Simulation summary

formula, system, method, remark, result
β-(InxGa1−x)2O3 (x = 0.125)/β-Al0.25In0.25Ga1.5O3 heterojunction grown on β-Ga2O3(−201), -, a dielectric-dependent hybrid+SOC, this method failed a lab check: barrier for holes, hole barrier from the first layer into the second 0.025 eV
SrTiO3(110) (Pm-3m)/HgCdTe2(100) (P-4m2) [zincblende (110)] interface, -, r2SCAN+rVV10, -, work of separation 0.33 J/m²; shortest distance across 2.26 Å; interface dipole -0.09 eV
TiO2(101) (I41/amd)/KLuS2(0001) (R-3m) interface, -, r2SCAN+rVV10, -, work of separation 0.48 J/m²; shortest distance across 2.69 Å; interface dipole 3.37 eV
Te in place of As at the interface of Au(001) on GaAs(001), 1.56×10¹⁴ per cm², HSE06 hybrid DFT, the reference site may not be converged; a lone dopant may differ; an idealized interface; the same calculation in r2SCAN failed its lab check on Si and Ge, segregation energy (from the interior of GaAs) -1.11 eV